First-principles data

[rev-vdW-DF2] reaction CH* → C* + H* on Al-terminated θ-CuAl2(001): carbon-hydrogen distance in the activated complex (bond being broken) = 1.74 angstrom, magnitude of the TS imaginary frequency with the slab atoms held fixed = 1182 cm⁻¹, Q_ads^TS (Bader, net) = -2.62 e, ZPE correction to Ea,fwd = -0.18 eV
[one-shot HSE06 on r2SCAN+rVV10 orbitals and geometries] free-standing HfO2 slab (parent phase: monoclinic P21/c, orientation: (011), cation layers: 8), surface cell: 1 × 2, adsorbates: none (remark: not checked against measurements): γ_surf (mean of both faces) = 1.61 J m⁻², total energy relative to the bulk m-phase (P21/c) = 469.4 meV per cation